First-principles data

Calculations on Y₄SeS₅ [No. 8] with r²SCAN+D3(BJ) yield a direction-averaged hole mass mh (harmonic mean) of 0.697 m_0.
Calculations on PbAgLiF₆ [No. 149] with DFT-PBEsol (remark: doubtful) yield a direction-averaged hole mass mh (harmonic mean) of 4.542 m_0.
With DFT-r2SCAN, we obtain for BaNa₂S₂ [No. 139] a direction-averaged hole mass mh (harmonic mean) of 0.794 m_0.
Calculations on AlNbO₄ (aluminium niobate) [No. 216] with BLYP (remark: doubtful) yield a direction-averaged hole mass mh (harmonic mean) of 2.308 m_0.
Calculations on Hg₂BeMgTe₄ [No. 121] with DFT-r2SCAN yield a direction-averaged hole mass mh (harmonic mean) of 0.199 m_0.
Calculations on AlIn₄Sb₅ [No. 82] with r²SCAN+D3(BJ) yield a direction-averaged hole mass mh (harmonic mean) of 0.079 m_0.
With r²SCAN+D3(BJ)-ATM, we obtain for Zn₂LiNaK₂Te₄ [No. 21] (remark: doubtful) a direction-averaged hole mass mh (harmonic mean) of 0.636 m_0.
Calculations on Sn₂HfS₅Se [No. 156] with r²SCAN+D3(BJ) yield a direction-averaged hole mass mh (harmonic mean) of 0.333 m_0, a Voigt–Reuss–Hill shear modulus of 23.67 GPa, an isotropic Young's modulus in the Voigt–Reuss–Hill (VRH) scheme of 58.20 GPa, an elastic constant C11 of 136.2 GPa and an elastic constant C12 of 32.81 GPa.
Calculations on AuLuO₂ [No. 194] with N12 yield a direction-averaged hole mass mh (harmonic mean) of 0.774 m_0, a Voigt–Reuss–Hill shear modulus of 34.50 GPa, an isotropic Young's modulus in the Voigt–Reuss–Hill (VRH) scheme of 95.13 GPa, an elastic constant C11 of 189.0 GPa and an elastic constant C12 of 66.09 GPa.
With HLE17, we obtain for Cs2NbOF5 [I4mm] (remark: doubtful) a direction-averaged hole mass mh (harmonic mean) of 5.862 m_0.
With BEEF-vdW, we obtain for BiAg₅Ba₂Se₆ [No. 12] a direction-averaged hole mass mh (harmonic mean) of 0.866 m_0.
With DFT-PBEsol, we obtain for AlGa₄InP₆ [No. 156] a direction-averaged hole mass mh (harmonic mean) of 0.326 m_0, a Voigt–Reuss–Hill shear modulus of 45.95 GPa, an isotropic Young's modulus in the Voigt–Reuss–Hill (VRH) scheme of 115.9 GPa, an elastic constant C11 of 147.1 GPa and an elastic constant C12 of 52.99 GPa.
Calculations on MgIn₂S₄ (magnesium indium sulfide) [No. 121] with TASK (remark: doubtful) yield a direction-averaged hole mass mh (harmonic mean) of 0.759 m_0.
With DFT-r2SCAN, we obtain for BeCd₂MgSSe₃ [No. 6] a direction-averaged hole mass mh (harmonic mean) of 0.405 m_0.
With DFT-r2SCAN, we obtain for CdCs₂O₂ [No. 139] (remark: doubtful) a direction-averaged hole mass mh (harmonic mean) of 1.959 m_0.
With rSCAN, we obtain for ZnLiCsTe₂ [No. 119] a direction-averaged hole mass mh (harmonic mean) of 0.496 m_0.
With DFT-r2SCAN, we obtain for Ag₂Sr₂Se₃ [No. 12] a direction-averaged hole mass mh (harmonic mean) of 0.423 m_0.
With DFT-r2SCAN, we obtain for AgAsN₂ [No. 122] (remark: doubtful) a direction-averaged hole mass mh (harmonic mean) of 1.379 m_0.
Calculations on Na5HBr3F [Cm] with PBEsol+D3(BJ) (remark: doubtful) yield a direction-averaged hole mass mh (harmonic mean) of 3.863 m_0.
Calculations on NaAuP2 [Cm] with DFT-r2SCAN (remark: doubtful: it relaxed to a cell whose proportions differ from the given one's by over 8%) yield a direction-averaged hole mass mh (harmonic mean) of 0.332 m_0.
With BEEF-vdW, we obtain for ZrHf₂S₅Se [No. 8] a direction-averaged hole mass mh (harmonic mean) of 0.368 m_0.
Calculations on LaLiNaCsI₆ [No. 146] with PBEsol+D3 (remark: doubtful) yield a direction-averaged hole mass mh (harmonic mean) of 1.572 m_0.
With rev-vdW-DF2+U, we obtain for Mo₂InKO₈ [No. 164] (remark: doubtful) a direction-averaged hole mass mh (harmonic mean) of 2.966 m_0.
With DFT-r2SCAN, we obtain for CdZn₃Be₂S₄Te₂ [No. 1] (remark: doubtful) a direction-averaged hole mass mh (harmonic mean) of 0.502 m_0.
Calculations on KAgGeCl6 [F-43m] with LDA+SOC yield a direction-averaged hole mass mh (harmonic mean) of 1.197 m_0.
Calculations on NaLiO2 [P63/mmc] with DFT (LDA) yield a direction-averaged hole mass mh (harmonic mean) of 1.357 m_0, a Voigt–Reuss–Hill shear modulus of 46.11 GPa, an isotropic Young's modulus in the Voigt–Reuss–Hill (VRH) scheme of 115.0 GPa, an elastic constant C11 of 145.3 GPa and an elastic constant C12 of 47.04 GPa.
Calculations on Sc4GaAs5 [Imm2] with DFT-PBEsol yield a direction-averaged hole mass mh (harmonic mean) of 1.155 m_0, a Voigt–Reuss–Hill shear modulus of 7.14 GPa, an isotropic Young's modulus in the Voigt–Reuss–Hill (VRH) scheme of 20.60 GPa, a VRH Poisson's ratio of 0.442 and a polycrystalline longitudinal sound velocity of 4.209 km/s.
Calculations on Al₅P₄Sb [No. 82] with DFT-r2SCAN yield a direction-averaged hole mass mh (harmonic mean) of 0.353 m_0 and a maximum phonon frequency at Γ (simulation cell) of 428.5 cm⁻¹.
Calculations on LiK₃Cs₂F₆ [No. 5] with DFT-r2SCAN (remark: doubtful) yield a direction-averaged hole mass mh (harmonic mean) of 3.389 m_0.
With rVV10, we obtain for Hf₃S₄Se₂ [No. 156] a direction-averaged hole mass mh (harmonic mean) of 0.314 m_0, a Voigt–Reuss–Hill shear modulus of 24.54 GPa, an isotropic Young's modulus in the Voigt–Reuss–Hill (VRH) scheme of 60.69 GPa, an elastic constant C11 of 129.3 GPa and an elastic constant C12 of 26.37 GPa.
With DFT-r2SCAN, we obtain for BaCa₂Te₃ [No. 164] a direction-averaged hole mass mh (harmonic mean) of 0.391 m_0.
With DFT-PBEsol, we obtain for IrCdRbBrCl₅ [No. 1] (remark: doubtful) a direction-averaged hole mass mh (harmonic mean) of 2.442 m_0.